Computed values

DFT (r2SCAN) predicts that the germanium-hydrogen pair (Ge_Al–H_i) in corundum (aluminum oxide) (charge 0, C3 symmetry, local vibrational mode: the highest of 2, mainly a stretch of Ge-H) has an isotope shift of the harmonic wavenumber (D in place of the defect's H) of -676.7 cm-1 and a harmonic H/D wavenumber ratio (D in place of the defect's H) of 1.404. HSE06 on r2SCAN geometries gives a Ga atom (bonded to 4 O; 3.97 Å from the defect) at an O vacancy (charge 0; the missing O was bonded to 1 In, 1 Ga and 1 Zn; nearest metals Zn at 2.2 Å, In at 2.2 Å, Ga at 2.6 Å, Zn at 3.2 Å and Zn at 3.3 Å) in amorphous InGaZnO4 of low density (5.53 g/cm³) (remark: such values missed their lab check; a learned potential made the glass; it may ionize in a larger cell) a quadrupole coupling C_Q of ⁷¹Ga of 18.2 MHz. transition-state theory on ωB97M-V//r2SCAN+rVV10 gives bis(acetylacetonato)dioxomolybdenum adsorbed on amorphous TiO2 film surface with an areal OH density of 4.1/nm² (1.46 nm² cell) (remark: not checked against measurements; a lower, reacted state exists; one patch of a glass that a learned potential made) a Arrhenius activation energy of molecular desorption (250 °C) of 1.61 eV, a log10 of the rate constant of molecular desorption in s⁻¹ (150 °C) of 1.4, a log10 of the rate constant of molecular desorption in s⁻¹ (250 °C) of 5.1, a log10 of the rate constant of molecular desorption in s⁻¹ (350 °C) of 7.5 and a log10 of the rate constant of molecular desorption in s⁻¹ (450 °C) of 9.3. DFT (r2SCAN) predicts that an H atom (of a hydroxyl; nearest O at 0.968 and 2.34 Å; its O has Zn at 1.98 Å (which has 4 O), Zn at 2.04 Å (4 O); H at 1.86 Å) at an O vacancy holding two H (charge +2; as one H on metal and a hydroxyl; the missing O was bonded to 2 Ga and 1 Zn; nearest metals Ga at 1.4 Å, Zn at 1.9 Å, Ga at 2.3 Å, Zn at 3.6 Å and Zn at 3.6 Å) in a-GaZnO (Ga:Zn = 1:5) (remark: such values missed their lab check, which had only other elements; a learned potential made the glass; includes a lasting rearrangement of the glass) has a quadrupole coupling C_Q of ²H of 0.292 MHz and a field-gradient asymmetry η of 0.03. harmonic transition-state theory on r2SCAN+rVV10//rev-vdW-DF2 predicts that the reaction ZrI4* + SiCl3* → ZrI3* + SiCl3I* on Si-terminated ZrSi2(021) (axes c < a < b) (remark: the same calculation in rev-vdW-DF2 missed its lab check on barriers; close to its periodic image, so may depend on the cell's size; a lower minimum than the products' lies just after the saddle) has a log10 of the backward rate constant in s⁻¹ (300 °C, per site at unit coverages) of 13.1. DFT-LDA gives the AbC/AcB structure of antiparallel (AP) bilayer SnSe2 (sites lettered from the bottom, anions in capitals, in an applied vertical field D/ε0, positive upward, atoms held fixed) (remark: not checked against measurements) an out-of-plane electronic polarizability per area over ε0 (slope of the potential step against the field) of 10.82 Å. ωB97M-V//ωB97X-D3(BJ) predicts that the gas-phase dissociation AlBr3(OMe2)⁻ (in loosely held pieces) → AlBr2(OMe2) + Br⁻ (remark: not checked against measurements) has a dissociation energy at 0 K of 1.63 eV. transition-state theory on rev-vdW-DF2//r2SCAN+rVV10 predicts that tricarbonyl(trimethylenemethane)ruthenium adsorbed on a full inhibitor layer of bis(dimethylamino)dimethylsilane (bound by SiMe2(NMe2)2 + H* → SiC4H12N* + C2H7N; 2.3 per nm²), less one molecule per cell, on hydroxylated m-ZrO2(-111) with 4.5 × 10¹⁴ bridging OH/cm² (1.33 nm² cell) (remark: not checked against measurements; with estimated vibrations) has a Arrhenius activation energy of molecular desorption (250 °C) of 0.75 eV, a log10 of the rate constant of molecular desorption in s⁻¹ (150 °C) of 8.2, a log10 of the rate constant of molecular desorption in s⁻¹ (250 °C) of 10.0 and a log10 of the rate constant of molecular desorption in s⁻¹ (350 °C) of 11.1. DLPNO-CCSD(T)/CBS//B3LYP-D4 plus ωB97M-V/SMD solvation predicts that the HF-induced splitting of the Si–N bond in a water-solvated silicon nitride cluster (Si(NH2)F2-NHSiH3) (3 further explicit waters, etchant at 1 mol/L, associative path) (remark: this method missed its lab check) has a Gibbs energy of the third intermediate relative to the separated reactants (adduct, 25 °C) of -77.7 kJ/mol, a Gibbs energy of the fourth transition state relative to the separated reactants (Si-N breaks, 25 °C) of -50.0 kJ/mol and a Gibbs energy of the product complex relative to the separated reactants (25 °C) of -73.7 kJ/mol. PBE0-D3(BJ) gives the gas-phase reaction Ag(hfac) + H2O → Ag(OH) + Hhfac (hfac: hexafluoroacetylacetonato) (remark: not checked against measurements) a reaction enthalpy at 298 K of 120.1 kJ/mol and a reaction entropy at 298 K and 1 bar of 23 J/(mol K). DFT-LDA gives a single SnTe sheet adopting the SnS crystal structure (at -1% biaxial strain, relaxed from a polar start) (remark: not checked against measurements; it has no polar well) a valence band maximum relative to the vacuum above of -3.962 eV and a conduction band minimum relative to the vacuum above of -3.526 eV. harmonic transition-state theory on RPBE//rev-vdW-DF2 gives Al(iPr-amd)I2* → AlI2* + iPr-amd* on Al/Co-terminated CoAl(110) (iPr-amd: N,N'-diisopropylacetamidinate) (remark: only an estimate, as no saddle converged; further bonds break past the saddle) a log10 of the reaction probability per collision from the gas (300 °C) of -29.9. optB88-vdW//rev-vdW-DF2 gives the CH3NC/Mo(110) adsorption system (remark: the same calculation in rev-vdW-DF2 missed its lab check) a formation energy (against CH4(g), NH3(g) and H2(g)) of 1.13 eV. PBEsol ΔSCF on r2SCAN+rVV10 geometries gives a surface Ru atom (bonded to H, 6 Al and 4 Ru, and to Si of the adsorbate; 0.1 Å above the adsorbate-free surface's top heavy atom; one of 2 alike) beside reacted SiH3(NiPr2) (split into C6H15NSi (on Al and Ru) and 2 × H (on Ru)) on pristine RuAl(110) (coverage 1.00 per nm²) (remark: its lab check passed, but had no case like this; other products may be lower) a core-level Ru 3d5/2 binding-energy shift (relative to the substrate's own line) of 0.24 eV. rev-vdW-DF2 predicts that an ordered monolayer of the alkyne C6H10 (R-C≡CH → RCC* + ½ H2, R = butyl) on clean W(110) single-crystal surface (remark: this kind of calculation missed its lab check) has a packing density with the lowest energy per molecule (out of 3.54, 4.04 and 4.72) of 3.54 molecules/nm². r2SCAN+rVV10 predicts that ZnO (wurtzite), Mg content 4.17% of cation sites (stress-free, one quasi-random Zn46Mg2O48 cell) has a mean Bader charge of Zn of 1.29 e, a mean Bader charge of Mg of 1.74 e and a mean Bader charge of O of -1.31 e. RPBE on rescaled r2SCAN geometries predicts that a pair of substitutional titanium (replacing aluminum) and interstitial boron atoms in Al (aluminum) (Fm-3m) (108-site supercell, 2.18 Å apart, sharing 4 host neighbours, B beside 5 Al) (remark: not checked against measurements; takes r2SCAN's k-mesh correction, which is too large for this functional; the interaction reaches far, so further shells and periodic images may matter) has a binding energy (positive if they attract) of 0.231 eV. DFT (r2SCAN) predicts that In at the Cu Σ3 (112)[1-10] symmetric tilt GB (fcc) (most stable site, one solute atom per 0.63 nm²) has a shortest In-Cu distance from the solute of 2.56 Å, a Bader charge of the In solute of 0.47 e and a Voronoi volume of the In solute of 13.9 Å³. harmonic transition-state theory on RPBE//rev-vdW-DF2 gives the reaction Ru(tmm)(CO)3* → Ru(CO)3* + tmm* on Ru(0001) precovered with 7.5 H per nm² (1.59 nm² cell, tmm: trimethylenemethane) (remark: DFT didn't follow the whole path; may be too fast, as any rise to the separated fragments isn't counted) a log10 of the reaction probability per collision from the gas (300 °C, if the layer doesn't block it) of -4.2. ωB97M-V/SMD//B3LYP-D4 with 12 explicit outer waters plus a DLPNO-CCSD(T) correction found without them predicts that the aqueous equilibrium [SnF2(OH)4]²⁻ + HF ⇌ [SnF3(OH)3]²⁻ + H2O (remark: not checked against measurements, and ωB97M-V/SMD's mean absolute error on binding constants is 1.8 log units) has a log10 of the equilibrium constant at 25 °C of 5.4. RPBE gives Te at the Σ5 (210)[001] symmetric tilt grain boundary in fcc Ag (one solute atom per 0.75 nm²) (remark: the same calculation in r2SCAN missed its lab check) a segregation energy from a substitutional site in bulk Ag (negative if bound) (most stable site) of -0.47 eV. LAK on r2SCAN geometries gives an O atom (bonded to 2 In, 1 Ga and 1 Zn; 2.70 Å from the defect) at an O vacancy holding two H (charge 0; as two H on metals; the missing O was bonded to 3 In; nearest metals In at 2.0 Å, In at 2.4 Å, In at 2.5 Å, In at 2.6 Å and In at 3.1 Å) in a-InGaZnO (In:Ga:Zn = 5:1:6) (remark: such values missed their lab check; a learned potential made the glass; includes a lasting rearrangement of the glass) a quadrupole coupling C_Q of ¹⁷O of -2.61 MHz. rev-vdW-DF2 predicts that SiClOC(CH3)(CHC(CH3)(O))(a) → SiOC(CH3)(CHC(CH3)(O))(a) + Cl(a) on NiSi2 (111) with Si termination (remark: not checked against measurements) has a reaction energy (each species adsorbed separately) of -0.04 eV. CCSD(T)//ωB97X-D3(BJ) gives the gas-phase reaction Al(CH3)3 + SiH3OSiOSiH3 → Al(Si(CH3)(OSiH3)2)(CH3)2 (second reactant: a molecular model of a twofold Si, which is a silylene; surface modeled: silica) (remark: not checked against measurements; the new group bends back onto the metal, which a surface may not allow) a reaction enthalpy at 298 K of -131.0 kJ/mol. r2SCAN on r2SCAN+rVV10 geometries predicts that a C atom (in C3H9Si; bonded to 3 H and Si; one of 3 alike) of the adsorbed product of the step N-H* + SiMe3(NMe2) → N-SiMe3* + HNMe2 on (111) surface of TiN with a full NH overlayer where the next nitrogen layer would lie (coverage 1.08 per nm²) (remark: an idealized termination; the product may have lower forms) has a Bader charge of C (ground state) of -0.67 e. B2GP-PLYP-D3(BJ)//ωB97X-D3(BJ) gives the removal of one fluorine atom from an isolated TaF5(AsH3) molecule to leave TaF4(AsH3) (remark: not checked against measurements) a bond dissociation energy at 0 K of 6.21 eV. CCSD(T)//ωB97X-D3(BJ) gives the removal of one oxygen atom from an isolated IrO3 molecule to leave IrO2 (remark: not checked against measurements; spin-contaminated) a bond dissociation energy at 0 K of 4.16 eV. DFT-LDA predicts that P21/c-phase HfO2 with 3.12% of the cation sites taken by Nb and 1.56% of the anion sites taken by N (stress-free, one quasi-random Hf31NbO63N cell) has a mean static permittivity (at fixed strain) of 17.9, a lowest principal static permittivity (at fixed strain) of 14.4, a middle principal static permittivity (at fixed strain) of 18.8 and a highest principal static permittivity (at fixed strain) of 20.6. r2SCAN+rVV10 gives HfO2:Ti (Pca2₁, Ti on 25% of cation sites) (stress-free, one quasi-random Hf24Ti8O64 cell) a density of 9.235 g/cm³ and an effective polar phonon frequency of 277 cm-1. PBEsol (partly with r2SCAN force constants) + T-matrix and Boltzmann transport predicts that a nickel dopant on a zinc site (Ni_Zn) in B4 zinc(II) oxide (charge +1, 3 unpaired electrons, no free-carrier scattering, 1e20 defects/cm³) (remark: the same calculation in r2SCAN missed its lab check on dopants that give free carriers; the defect's scattering is probably a little low; leaves out scattering by the defect's spin or reorientation) has a lattice thermal conductivity at 300 K (perpendicular to c) of 41.9 W/(m K) and a lattice thermal conductivity at 300 K (along c) of 45.4 W/(m K). PBEsol + Boltzmann transport with a constant mean free path gives IrGe (Pnma) (r2SCAN structure, axes b < a < c) (remark: the same calculation in r2SCAN missed its lab check; so anisotropic that a polycrystal's value can lie far from the mean) an ordinary weak-field Hall coefficient at 295 K (negative if electron-like) (field along a) of 1.36 ×10⁻¹⁰ m³/C, an ordinary weak-field Hall coefficient at 295 K (negative if electron-like) (field along b) of 0.863 ×10⁻¹⁰ m³/C, an ordinary weak-field Hall coefficient at 295 K (negative if electron-like) (field along c) of 2.11 ×10⁻¹⁰ m³/C and an ordinary weak-field Hall coefficient at 295 K (negative if electron-like) (averaged over directions) of 1.45 ×10⁻¹⁰ m³/C. CCSD(T)//ωB97X-D3(BJ) predicts that the dipolar dissociation (DD) channel e⁻ + N2O → O⁻ + [N2]⁺ + e⁻ (gas phase) (parent molecule: nitrous oxide) (remark: not checked against measurements) has a thermochemical threshold energy at 0 K of 15.73 eV.